* (001)-oriented rock-salt SnTe surface (space group Fm-3m), 15.7 Å film: HSE conduction band minimum below the vacuum level 3.75 eV; vs experiment: SnTe (cubic, Fm-3m): electron affinity 4.5 eV (298 K)
* GeTiO3 (space group R-3), free-standing 2D crystal, 1 layer: LDA conduction band minimum below the vacuum level 4.13 eV